First-principles data

Formula	Symmetry	Method	Volume [Å³ per atom]
SnTiO4	I41md	PBE	11.7